crystal; case; functional; remark; local s spin magnetization inside the PAW sphere [electrons]; on-site p spin magnetisation within the PAW radius [electrons]; local d spin magnetization in the PAW sphere [electrons]
InGaZnO4 with an amorphous structure; "In atom (neighbours O at 2.11, 2.11, 2.12 and 2.17 Å; nearest metal Zn at 3.06 Å; 2.14 Å from the defect) at an O vacancy (charge +1; the missing O was bonded to 2 In, 1 Ga and 1 Zn; nearest metals In at 2.1 Å, In at 2.2 Å, Ga at 2.4 Å, Zn at 2.5 Å and In at 3.2 Å)"; LAK on r2SCAN geometries; "a learned potential made the glass; this form is never the stable one in HSE06"; 0.045; 0.038; 0.010